Calculated properties

| Compound | Case | Method | Remark | Result |
|---|---|---|---|---|
| the reaction cyclo[CH(SiI3)CHCHCHCH]* → (Cp)* + SiI3* on Si-terminated TaSi2(10-12) | - | harmonic transition-state theory on optB88-vdW//rev-vdW-DF2 | the same calculation in rev-vdW-DF2 missed its lab check on barriers | log10 of the rate constant of the forward reaction in s⁻¹ at 200 °C 5.1; log10 of the rate constant of the forward reaction in s⁻¹ at 300 °C 6.7; log10 of the rate constant of the forward reaction in s⁻¹ at 400 °C 7.9; log10 kb (s⁻¹ per site, unit coverages) at 300 °C -0.4; log10 of the reactive sticking coefficient at 300 °C -0.8 |
| the reaction SiH2Cl2* → SiH2Cl* + Cl* on Ni/Si-terminated NiSi(111) precovered with 1.9 acac per nm² | 1.54 nm² cell, acac: acetylacetonate | harmonic transition-state theory on rev-vdW-DF2 | this method missed its lab check on clean surfaces' barriers | log10 of the rate constant of the forward reaction in s⁻¹ at 200 °C 10.9; log10 of the rate constant of the forward reaction in s⁻¹ at 300 °C 11.1; log10 of the rate constant of the forward reaction in s⁻¹ at 400 °C 11.3; log10 kb (s⁻¹ per site, unit coverages) at 300 °C 2.6; log10 of the reactive sticking coefficient at 300 °C, neglecting site blocking by the layer -1.1 |
| the reaction SiO* → O* + Si* on Ir(111) | - | harmonic transition-state theory on RPBE//rev-vdW-DF2 | - | log10 of the rate constant of the forward reaction in s⁻¹ at 200 °C -5.1; log10 of the rate constant of the forward reaction in s⁻¹ at 300 °C -2.0; log10 of the rate constant of the forward reaction in s⁻¹ at 400 °C 0.1; log10 kb (s⁻¹ per site, unit coverages) at 300 °C 6.2; log10 of the reactive sticking coefficient at 300 °C 0.0 |
| conversion of adsorbed WOCl4 and adsorbed SiH3 into adsorbed WOCl3 and adsorbed SiH3Cl on Si-terminated tetragonal WSi2(112) | - | harmonic transition-state theory on RPBE//rev-vdW-DF2 | further bonds break past the saddle | log10 of the forward rate coefficient in s⁻¹ per surface site at 200 °C, for unit coverages of the reactants -2.6; log10 of the forward rate coefficient in s⁻¹ per surface site at 300 °C, for unit coverages of the reactants -0.2; log10 of the forward rate coefficient in s⁻¹ per surface site at 400 °C, for unit coverages of the reactants 1.6 |